Simulation summary

formula  space group  case  theory  remark  surface energy [J/m²]
La2Pd4Al3  Cmce  (131) surface  DFT (PBEsol)  -  1.2
La17TmSc6O36  P1  (101) surface  r2SCAN meta-GGA  may be polar  1.1